According to DFT (PBEsol), silicon dioxide [Cc] (-3.6% uniaxial strain along [010], other dimensions held) has an elastic strain energy of 4.328 meV per atom and a tension-positive uniaxial stress of -2.185 GPa.
At the PET-OMAD-S (machine-learned potential) level, AgBiOTe [P4/nmm] (+2.25% shear strain between [100] and [001]) shows an elastic strain energy of 1.016 meV per atom and a τ of 0.670 GPa.
According to DFT (PBEsol), CuAu-ordered GaInSb2 (+1% uniaxial strain along [110]) has an elastic strain energy of 0.354 meV per atom and a tension-positive uniaxial stress of 0.419 GPa.
According to PET-MAD-S 1.6 (machine-learned potential), a nanosheet of boron nitride (+2.4% uniaxial strain along a shortest lattice vector) has an elastic strain energy of 11.67 meV per atom and a uniaxial membrane stress (negative in compression) of 5.611 N/m.
According to DFT (PBEsol), AuZn2 [I4/mmm] (+0.75% uniaxial strain along [110]) (remark: doubtful) has an elastic strain energy of 0.284 meV per atom.
At the PET-MAD-S 1.6 (machine-learned potential) level, SnPbSeTe [P4/mmm] (+2% uniaxial strain along [110], other dimensions held) shows an elastic strain energy of 3.869 meV per atom and a tension-positive uniaxial stress of 1.919 GPa.
According to PET-MAD-S 1.6+D3(BJ) (machine-learned potential), Ge5SiN8 [F-43m] (-3% biaxial strain in the (001) plane, other dimensions held) has an elastic strain energy of 35.88 meV per atom and an average of the two in-plane principal stresses (tension taken as positive) of -21.79 GPa.
According to DFT (PBEsol), Ga6AsSb5 [Cm] (-1% biaxial strain in the (001) plane) has an elastic strain energy of 2.187 meV per atom and an average of the two in-plane principal stresses (tension taken as positive) of -1.194 GPa.
At the PET-OMat-S (machine-learned potential) level, PtW [P4/mmm] (-1.5% uniaxial strain along [110]) shows an elastic strain energy of 2.058 meV per atom and a tension-positive uniaxial stress of -2.833 GPa.
At the DFT (PBE) level, Sn4PbTe5 [I4/mmm] (+1% uniaxial strain along [100]) shows an elastic strain energy of 0.527 meV per atom and a tension-positive uniaxial stress of 0.498 GPa.
At the DFT (PBEsol) level, NbTaO5 [Pmn2_1] (-3% uniaxial strain along [001]) shows an elastic strain energy of 8.880 meV per atom and a tension-positive uniaxial stress of -6.639 GPa.
According to DFT-LDA, SnGe2SiO8 [Cmmm] (-1% uniaxial strain along [100]) has an elastic strain energy of 1.337 meV per atom and a tension-positive uniaxial stress of -4.525 GPa.
According to DFT (PBEsol), Ti2Ta2Ru5Al [Amm2] (-1% uniaxial strain along [001]) has an elastic strain energy of 1.380 meV per atom and a tension-positive uniaxial stress of -2.853 GPa.
At the DFT (PBE) level, In4As3P [P-43m] (+2.25% uniaxial strain along [001]) shows an elastic strain energy of 1.915 meV per atom and a tension-positive uniaxial stress of 1.095 GPa.
At the DFT (PBEsol) level, AlGaAsSb [R3m] (+2.4% biaxial strain in the (0001) plane) shows an elastic strain energy of 10.75 meV per atom and an average of the two in-plane principal stresses (tension taken as positive) of 2.703 GPa.
According to DFT (PBEsol), In2Ga2N3As [Pmm2] (+1% biaxial strain in the (100) plane) has an elastic strain energy of 1.967 meV per atom and an average of the two in-plane principal stresses (tension taken as positive) of 2.005 GPa.
At the DFT (PBEsol) level, delafossite AgInO2 [R-3m] (-0.5% biaxial strain in the (0001) plane) shows an elastic strain energy of 0.520 meV per atom and an average of the two in-plane principal stresses (tension taken as positive) of -0.990 GPa.
According to DFT (PBEsol), Mg3CdS2Se2 [Cmm2] (-0.75% biaxial strain in the (001) plane) has an elastic strain energy of 0.436 meV per atom and an average of the two in-plane principal stresses (tension taken as positive) of -0.344 GPa.
At the PET-OMat-S (machine-learned potential) level, NiPtZr2Si4 [Pm] (-2% biaxial strain in the (001) plane) shows an elastic strain energy of 8.455 meV per atom and an average of the two in-plane principal stresses (tension taken as positive) of -4.372 GPa.
At the PET-OMAD-S (machine-learned potential) level, a sheet of HfTiSe4 (+1% uniaxial strain along a shortest lattice vector) shows an elastic strain energy of 0.709 meV per atom and a uniaxial membrane stress (negative in compression) of 0.592 N/m.
At the DFT (PBEsol) level, CuYTe2 [P3m1] (+2.4% biaxial strain in the (10-10) plane, other dimensions held) shows an elastic strain energy of 12.01 meV per atom and an average of the two in-plane principal stresses (tension taken as positive) of 2.862 GPa.
According to SevenNet-l3i5+D3(BJ) (machine-learned potential), AlScN2 [P3m1] (+1.5% uniaxial strain along [0001], other dimensions held) has an elastic strain energy of 1.707 meV per atom and a tension-positive uniaxial stress of 2.974 GPa.
According to DFT (PBE), ZnMg3O4 [C2/m] (+0.5% biaxial strain in the (001) plane) has an elastic strain energy of 0.377 meV per atom and an average of the two in-plane principal stresses (tension taken as positive) of 1.486 GPa.
At the DFT-LDA level, ZnCd2Cl6 [C2/m] (-0.8% biaxial strain in the (010) plane) shows an elastic strain energy of 0.515 meV per atom and an average of the two in-plane principal stresses (tension taken as positive) of -0.486 GPa.
According to PBE+D3, 4H-SnS2 [P63mc] (+0.8% biaxial strain in the (0001) plane) has an elastic strain energy of 1.283 meV per atom and an average of the two in-plane principal stresses (tension taken as positive) of 1.090 GPa.
At the PET-OMAD-S (machine-learned potential) level, Ni2FeO4 [Fd-3m] (+0.8% biaxial strain in the (001) plane) shows an elastic strain energy of 0.398 meV per atom and an average of the two in-plane principal stresses (tension taken as positive) of 0.876 GPa.
At the PET-MAD-S 1.6 (machine-learned potential) level, YBi2 [Cmce] (+3.6% shear strain between [001] and [100]) shows an elastic strain energy of 2.012 meV per atom and a τ of 0.586 GPa.
At the DFT (PBEsol) level, aluminum trifluoride [Pm-3m] (-3% biaxial strain in the (001) plane, other dimensions held) shows an elastic strain energy of 27.72 meV per atom and an average of the two in-plane principal stresses (tension taken as positive) of -12.58 GPa.
At the PET-MAD-S 1.6 (machine-learned potential) level, Bi2GaIn [R3m] (-0.8% biaxial strain in the (0001) plane) shows an elastic strain energy of 1.148 meV per atom and an average of the two in-plane principal stresses (tension taken as positive) of -0.656 GPa.
According to GFN1-xTB (tight binding), Al4SbAs3 [P-43m] (+2.25% biaxial strain in the (001) plane, other dimensions held) has an elastic strain energy of 9.896 meV per atom and an average of the two in-plane principal stresses (tension taken as positive) of 2.829 GPa.
According to PET-OMat-S (machine-learned potential), Nb4TaN5 [P-6m2] (+1% uniaxial strain along [11-20]) has an elastic strain energy of 1.723 meV per atom and a tension-positive uniaxial stress of 4.973 GPa.
At the MACE-MPA-0 (machine-learned potential) level, KTaO3 [Pm-3m] (+1.6% biaxial strain in the (001) plane, other dimensions held) shows an elastic strain energy of 8.908 meV per atom and an average of the two in-plane principal stresses (tension taken as positive) of 6.545 GPa.